DFT-r2SCAN gives a neutral calcium vacancy defect in tetragonal Ca2Pt3PdGe4 (P-4m2, #115) (30-atom cell) an average outward displacement of the defect's nearest neighbors of -0.015 Å and a largest displacement of a host atom of 0.053 Å.
DFT-r2SCAN gives a neutral niobium vacancy defect (site 2 of 7) in orthorhombic Ta3Nb13 (Amm2, #38) (32-atom cell) an average outward displacement of the defect's nearest neighbors of -0.138 Å and a largest displacement of a host atom of 0.148 Å.
DFT-r2SCAN gives a neutral gallium vacancy defect in tetragonal HfRh2Ga (I4/mmm, #139) (32-atom cell) an average outward displacement of the defect's nearest neighbors of -0.018 Å and a largest displacement of a host atom of 0.154 Å.
DFT-r2SCAN predicts that a neutral Hf-on-Fe antisite (14-fold site) in Hf3TaFe4 (P4/mmm) (32-atom cell) (remark: doubtful) has an average outward displacement of the defect's nearest neighbors of 0.057 Å and a largest displacement of a host atom of 0.098 Å.
DFT-r2SCAN gives neutral yttrium on the aluminum site in tetragonal MgY2AlN (P4/mmm, #123) (30-atom cell) an average outward displacement of the defect's nearest neighbors of 0.083 Å and a largest displacement of a host atom of 0.132 Å.
DFT-r2SCAN predicts that a neutral Y-on-Sc antisite (site 2 of 4) in YSc4AlN6 (Cm) (24-atom cell) has an average outward displacement of the defect's nearest neighbors of 0.064 Å and a largest displacement of a host atom of 0.068 Å.
DFT-r2SCAN gives a neutral tungsten vacancy defect (site 1 of 3) in orthorhombic TaW5Mo2 (Pbam, #55) (32-atom cell) an average outward displacement of the defect's nearest neighbors of -0.020 Å and a largest displacement of a host atom of 0.028 Å.
DFT-r2SCAN predicts that a neutral Sr vacancy (next to 7 Cu and 6 Sr) in Sr4Cu3Ga (Pmm2) (32-atom cell) has an average outward displacement of the defect's nearest neighbors of -0.050 Å and a largest displacement of a host atom of 0.281 Å.
DFT-r2SCAN predicts that a neutral antimony vacancy defect in orthorhombic Ag2MnSbSe4 (Pmn21, #31) (32-atom cell) has an average outward displacement of the defect's nearest neighbors of -0.152 Å and a largest displacement of a host atom of 0.479 Å.
DFT-PBEsol gives neutral copper on the magnesium site in orthorhombic Mg2Cu5Ga4 (Fmmm, #69) (33-atom cell) an average outward displacement of the defect's nearest neighbors of -0.048 Å and a largest displacement of a host atom of 0.734 Å.
DFT-r2SCAN gives a neutral Ge-on-Si antisite (site 3 of 5) in Sn3Ge4Si5 (Pm) (24-atom cell) an average outward displacement of the defect's nearest neighbors of 0.034 Å and a largest displacement of a host atom of 0.037 Å.
DFT-r2SCAN gives neutral aluminum on the gallium site in orthorhombic GaAlBAs3 (Imm2, #44) (54-atom cell) an average outward displacement of the defect's nearest neighbors of 0.001 Å and a largest displacement of a host atom of 0.010 Å.
DFT-r2SCAN predicts that a neutral Ge-on-Si antisite in CaAg2GeSi (I4mm) (25-atom cell) has an average outward displacement of the defect's nearest neighbors of 0.059 Å and a largest displacement of a host atom of 0.061 Å.
DFT-PBEsol gives a neutral arsenic vacancy defect in trigonal U2AsN2 (P-3m1, #164) (30-atom cell) an average outward displacement of the defect's nearest neighbors of 0.061 Å and a largest displacement of a host atom of 0.062 Å.
DFT-r2SCAN gives a neutral indium vacancy defect in orthorhombic Ca5Cu2In (Fmmm, #69) (32-atom cell) an average outward displacement of the defect's nearest neighbors of 0.035 Å and a largest displacement of a host atom of 0.183 Å.
DFT-r2SCAN predicts that neutral silicon on the germanium site (site 3 of 7) in trigonal Ge7SiC4 (P3m1, #156) (36-atom cell) has an average outward displacement of the defect's nearest neighbors of -0.098 Å and a largest displacement of a host atom of 0.099 Å.